formula	case	theory	remark	result
Si3H8(ads) → SiH3SiH2(ads) + SiH3(ads) on the Si-terminated (111) surface of NiSi2 at a CH2CHCH2 precoverage of 5.2 nm⁻²	1.15 nm² cell	harmonic transition-state theory on rev-vdW-DF2	this method missed its lab check on clean surfaces' barriers; the layer has a lower arrangement that the search missed; the surface itself rearranges; the search may have missed a lower arrangement of the layer; no saddle, and the path may rise further	log10(reaction probability per collision from the gas) at 300 °C, site blocking by the layer ignored -23.0
reaction Ti(N(CH3)2)2Cl2* → Ti(N(CH3)2)2Cl* + Cl* on Al-terminated γ-TiAl(110) precovered with 5.8 C2H5 per nm²	1.37 nm² cell	harmonic transition-state theory on optB88-vdW//rev-vdW-DF2	the same calculation in rev-vdW-DF2 missed its lab check on clean surfaces' barriers; the barrier may be too high, as the path starts above the reactants' lowest state; the surface itself rearranges; the program warned about an electronic state; the layer rearranges into a higher form than its reference, and a lower one may exist; may include a further rebuilding of the surface; may be too fast, as any rise to the separated fragments isn't counted	log10(reaction probability per collision from the gas) at 300 °C, site blocking by the layer ignored -11.1
reaction Ir(C2H4)2(Cp)* → Ir(C2H4)(Cp)* + C2H4* on Ir(111) precovered with 1.9 (Cp) per nm²	1.61 nm² cell	harmonic transition-state theory on RPBE//rev-vdW-DF2	the layer has a lower arrangement that the search missed; the barrier may be too high, as the path starts above the reactants' lowest state; may be too fast, as any rise to the separated fragments isn't counted	log10(reaction probability per collision from the gas) at 300 °C, site blocking by the layer ignored -27.5
reaction ScCp2Cl* → ScCp2* + Cl* on Al/Sc-terminated Al3Sc(111) precovered with 6.9 CH3 per nm²	2.03 nm² cell	harmonic transition-state theory on RPBE//rev-vdW-DF2	may be too fast, as any rise to the separated fragments isn't counted	log10(reaction probability per collision from the gas) at 300 °C, site blocking by the layer ignored -21.9
reaction Rh(MeCp)(chd)* → Rh(cyclo[C(CH2)CHCHCHCH])(chd)* + H* on Rh(111) precovered with 10.2 H per nm²	1.57 nm² cell, chd: 1,3-cyclohexadiene	harmonic transition-state theory on optB88-vdW//rev-vdW-DF2	the same calculation in rev-vdW-DF2 missed its lab check on clean surfaces' barriers; any barrier to entering the layer is left out; may be too fast, as any rise to the separated fragments isn't counted	log10(reaction probability per collision from the gas) at 300 °C, site blocking by the layer ignored 0.0
splitting of surface-bound SiH2I2 into surface-bound SiHI2 and H on the Ni/Si-terminated (111) face of NiSi already carrying 7.8 adsorbed nickel atoms per square nanometer	1.16 nm² cell	harmonic transition-state theory on RPBE//rev-vdW-DF2	the path may rise further; only an estimate, as no saddle converged; further bonds break past the saddle	common logarithm of the reaction probability per molecule striking the surface from the gas at 300 °C 0.0
surface reaction Mo(acac)3(ads) → Mo(acac)2(ads) + acac(ads) on Mo(110) at an initial Si coverage of 11.4 nm⁻²	1.75 nm² cell, acac: acetylacetonate	harmonic transition-state theory on RPBE//rev-vdW-DF2	the barrier may be far too high, as the path may not begin at the reactant's lowest pose; the path may rise further; only an estimate, as no saddle converged; may be too fast, as any rise to the separated fragments isn't counted	common logarithm of the reaction probability per molecule striking the surface from the gas at 300 °C -25.4
the reaction Si2H6* → 2 SiH3* on Si-terminated TaSi2(10-12) precovered with 15.7 F per nm²	1.53 nm² cell	harmonic transition-state theory on optB88-vdW//rev-vdW-DF2	the same calculation in rev-vdW-DF2 missed its lab check on clean surfaces' barriers; the layer has a lower arrangement that the search missed; the barrier may be too high, as the path starts above the reactants' lowest state; the surface itself rearranges; counts from the reactant's rearranged layer; the top may be too high, as its layer is in a higher form than the reactant's; the search may have missed a lower arrangement of the layer; may include a further rebuilding of the surface; a lower path, on which other bonds change too, may exist	log10(reaction probability per collision from the gas) at 300 °C, site blocking by the layer ignored -15.7